First-principles data

Crystal, Space group, System, Functional, Remark, Result
bare Re(0001), -, "ordered monolayer of the carboxylic acid C5H10O2 (R-COOH → RCOO* + ½ H2, R = butyl), 4.36 molecules per nm², 2 per cell", r2SCAN+rVV10 on rev-vdW-DF2 geometries, this kind of calculation missed its lab check; such changes were mostly too negative, coating-induced work function change -1.63 eV
"iridium (100) surface, bare before adsorption, with 13.6 × 10¹⁴ Br atoms/cm² adsorbed", -, in-plane supercell area: 1.18 nm2, r2SCAN+rVV10, "a rebuilt layer, which a real surface needn't reach; from a provisional projection", mean ICOHP for Br-Ir pairs where the added Br binds to 2 Ir -2.33 eV; mean Br-Ir bond order (ICOBI) for added Br bonded to 2 Ir 0.39
surface-fluorinated monoclinic ZrO2(-111) (F coverage: 18.0 atoms/nm²), -, "reaction Zr* + 4 F* + PMe3(g) → Zr vacancy + ZrF4(PMe3)(g) at a top Zr atom (originally bonded to 6 F; already out on the surface, 6.4 Å from its lattice site), on a reconstructed surface, cell area 1.33 nm²", r2SCAN+rVV10, "not checked against measurements; the surface has many rebuilt forms, and lower ones may exist; the surface is metastable, as it has a lower form", overall reaction energy per atom removed 1.61 eV
interstitial B atom at the Ti(0001)/CoSi2(111) coincidence interface with Si termination on the CoSi2 side, -, "1 solute per 0.86 nm², 7:12 surface unit cell match, twist angle 10.9°, Ti strain -2.2% and -2.2%", RPBE, "not checked against measurements; an idealized interface, with no sites tried inside the Ti; the partner has distorted; it's nearly two separate defects in one place; the interface was relaxed in a higher electronic state", "segregation energy from its most stable form, which pushes one Co off its site into an interstice, in bulk CoSi2 (negative if bound) (most stable site) -1.75 eV"
adsorbate-free Ta(110), -, "reaction MoCl4* → MoCl3* + Cl* (further dissociation; following MoCl5 → MoCl4* + Cl*; the grafted Mo is bonded to four Ta of the surface), 1.23 nm² simulation cell", r2SCAN+rVV10, other bonds change too; the starting surface has a lower form, difference in zero-point energy between products and reactants (products minus reactants) 0.00 eV
amorphous In-Ga oxide (In:Ga = 2:1), -, "In atom (bonded to 6 O at 2.15 to 2.20 Å), defect-free, quenched sample 6", LAK on r2SCAN geometries, "such values missed their lab check, which had only other elements; a learned potential made the glass; the sign means little, as η is near 1", C_Q (e²qQ/h) of ¹¹⁵In -64 MHz
the 180° domain wall on (11-20) in R3c LiNbO3, -, "the Y wall, at -3% biaxial strain across the polar axis", LDA on r2SCAN+rVV10 geometries, not checked against measurements, "domain wall energy 142 mJ/m²; energy barrier for domain-wall motion by one step, per unit area 62.8 mJ/m²"
aluminum arsenide, "F-43m, no. 216", [111] compression with full transverse and shear relaxation, DFT (r2SCAN), -, lateral strain normal to both the load axis and [1-10] at 0.8% axial compression 0.2 %; lateral strain normal to both the load axis and [1-10] at 2% axial compression 0.4 %; lateral strain normal to both the load axis and [1-10] at 4% axial compression 0.8 %; lateral strain normal to both the load axis and [1-10] at 6% axial compression 1.3 %; lateral strain normal to both the load axis and [1-10] at 8% axial compression 1.8 %; lateral strain normal to both the load axis and [1-10] at 10% axial compression 2.3 %
Ho-doped polar orthorhombic Hf0.5Zr0.5O2 (Pca2₁) with Ho on 18.8% of cation sites and charge-compensating vacancies on 4.69% of O sites, -, "zero stress, single Hf13Zr13Ho6O61 SQS, single domain, axis 1 ∥ long axis, axis 3 ∥ P (fluorite reference)", DFT (PBEsol), not checked against measurements; the polar phase is strongly distorted; a more distorted form of the stress-free polar phase is lower, 31 component of the piezoelectric strain tensor d 3.8 pm/V; 32 component of the piezoelectric strain tensor d -1.8 pm/V; 15 component of the piezoelectric strain tensor d 5.4 pm/V; 24 component of the piezoelectric strain tensor d 7.8 pm/V
"Si(100)-(2×1), with one H on each dimer atom", -, "band of the Si-H stretch of SiH bonded to three Si (3 modes per cell) at the reacting site before the step Si-H* + CoCp2 → Si-C5H5* + CoH(C5H5), 1.2 nm² cell", r2SCAN+rVV10, not checked against measurements, "integrated IR absorption intensity per cell, polarised along the surface normal 53 km/mol"
vitreous MgSiO3, -, "reaction Mg-O + HCl → Mg-Cl + H-O of one molecule with one Mg-O bond, reacting bond 1.88 Å, picked for a low product, attacked Mg CN(O) = 4, leaving O CN = 1 Si + 2 Mg, angles to the bond 118°/119°", r2SCAN+rVV10, this method missed its lab check on reaction energies; a learned potential made the glass; other bonds change too; the search is unsure in glasses with a metal; the molecule splits at another bond first; the attacked bond doesn't fully break, change in Gibbs free energy on reaction at 1 bar per gaseous species and 25 °C -1.18 eV; change in Gibbs free energy on reaction at 1 bar per gaseous species and 400 °C -0.62 eV; change in Gibbs free energy on reaction at 1 bar per gaseous species and 900 °C 0.10 eV
amorphous HfO2 surface with 6.7 OH groups per square nanometer, -, "reaction O-Zr(C5H5)(NMe2)2* + H2O → O-Zr(C5H5)(NMe2)(OH)* + HNMe2 (co-reactant's ligand exchange; following O-H* + ZrCp(NMe2)3 → O-Zr(C5H5)(NMe2)2* + HNMe2; the grafted Zr is bonded to one O and one OH of the surface), computational cell spanning 1.19 nm^2", rev-vdW-DF2//r2SCAN+rVV10, r2SCAN+rVV10 missed its lab check on barriers; one patch of a glass that a learned potential made, "transition-state energy above the adsorbed reactants 0.54 eV; E(TS) − E(separated reactants) -0.23 eV; reverse reaction barrier, measured from an intermediate 0.78 eV; overall barrier height including desorption, max(Ej − Ei) over all states i and later states j 0.61 eV"